First-principles data

- NbAgFr2S4 in No. 70: r2SCAN+rVV10 energy of formation -1.2 eV/atom
- Pd5Sr2As4 in No. 69: r2SCAN energy of formation -0.7 eV/atom
- Mg4LaSr in No. 216: r2SCAN energy of formation -0.1 eV/atom
- GaTiSb in No. 129: r2SCAN energy of formation -0.3 eV/atom
- CaAl2Si3O10·2H2O in Cc: r2SCAN energy of formation -2.6 eV/atom
- C18H26CuN4O8S2 in P-1: r2SCAN+rVV10 energy of formation -0.4 eV/atom
- C6H5AgN2O2S in No. 19: r2SCAN+rVV10 energy of formation -0.2 eV/atom
- Rh2YLa in No. 123: r2SCAN energy of formation -0.7 eV/atom
- V2HfB4 in No. 71: r2SCAN energy of formation -0.9 eV/atom
- MgYKSe3 in No. 63: r2SCAN+rVV10 energy of formation -1.8 eV/atom
- Cs2U(PO4)2 in P-3m1: r2SCAN+U energy of formation -2.9 eV/atom
- Ni2MgPr2 in No. 127: r2SCAN energy of formation -0.2 eV/atom
- TlRb2SbF6 in No. 146: r2SCAN energy of formation -2.6 eV/atom
- AlTaO4 in Pnc2: r2SCAN energy of formation -3.2 eV/atom
- RbK2ScI6 in R3: r2SCAN+rVV10 energy of formation -1.6 eV/atom
- FrCrBr3 in C2/m: r2SCAN+U+rVV10 energy of formation -1.4 eV/atom